DFT results

formula & case & method & remark & binding energy of the W 4f7/2 photoemission line (zero at the Fermi level, calibrated using one measured line) [eV] & W 4f7/2 BE shift from the substrate signal [eV] \\
\hline
bare W(110) & surface W atom (bonded to H and 10 W, and to 2 C of the adsorbate; 0.1 Å above the adsorbate-free surface's top heavy atom) beside intact adsorbed butanal, coverage 0.88 per nm² & PBEsol ΔSCF on r²SCAN+rVV10 geometries & its lab check passed, but had no case like this & 31.39 & 0.00 \\